First-principles data

Compound	Space group	Functional	Result
Li2Tl3Br5	Immm	r2SCAN+rVV10	electrons per atom (filled shells, Tl 6s) 1.9; band centre from the valence band top (filled shells, Tl 6s) -3.65 eV; electrons per atom (filled shells, Tl 6p) 0.8; electrons per atom (filled shells, Br 4p) 5.5; band centre from the valence band top (filled shells, Br 4p) -1.67 eV
GdCoSi₂	Cmcm	r2SCAN meta-GGA	electrons per atom (filled shells, Si 3p) 2.8; band centre from the Fermi level (filled shells, Si 3p) -3.48 eV
ErCo₂Ge₂	I4/mmm	r2SCAN meta-GGA	electrons per atom (filled shells, Ge 4p) 3.1; band centre from the Fermi level (filled shells, Ge 4p) -3.70 eV
Hf₃Zr₂Si₄	P2₁/c	r2SCAN meta-GGA	electrons per atom (filled shells, Hf 5d) 3.3; band centre from the Fermi level (filled shells, Hf 5d) -2.20 eV; electrons per atom (filled shells, Zr 4d) 3.1; band centre from the Fermi level (filled shells, Zr 4d) -1.92 eV; electrons per atom (filled shells, Si 3p) 2.9; band centre from the Fermi level (filled shells, Si 3p) -3.10 eV
Ta₃Au₄	I4/mmm	r2SCAN meta-GGA	electrons per atom (filled shells, Ta 5d) 4.1; band centre from the Fermi level (filled shells, Ta 5d) -2.66 eV; electrons per atom (filled shells, Au 5d) 9.5; band centre from the Fermi level (filled shells, Au 5d) -5.63 eV
YZrCo₆B₄	Pmmm	r2SCAN meta-GGA	electrons per atom (filled shells, B 2p) 2.7; band centre from the Fermi level (filled shells, B 2p) -4.21 eV
BaPtZn₂Ga	Imm2	r2SCAN meta-GGA	electrons per atom (filled shells, Ba 5p) 6.0; band centre from the Fermi level (filled shells, Ba 5p) -13.40 eV; electrons per atom (filled shells, Pt 5d) 9.3; band centre from the Fermi level (filled shells, Pt 5d) -3.15 eV; electrons per atom (filled shells, Zn 3d) 10; band centre from the Fermi level (filled shells, Zn 3d) -7.41 eV
C₁₄H₁₅NO₄	P-1	r2SCAN+rVV10	electrons per atom (filled shells, C 2p) 2.7; band centre from the valence band top (filled shells, C 2p) -5.19 eV; electrons per atom (filled shells, H 1s) 0.7; band centre from the valence band top (filled shells, H 1s) -5.45 eV; electrons per atom (filled shells, O 2p) 4.6; band centre from the valence band top (filled shells, O 2p) -4.58 eV